crystal; case; method; mean NN distance [Å]; shortest Ga–neighbor distance in the first coordination shell [Å]; longest Ga bond length in the first coordination shell [Å]
fluorite-type Ga2Pt; -3% biaxial strain in the (110) plane, other dimensions held; DFT-PBEsol; 2.505; 2.505; 2.520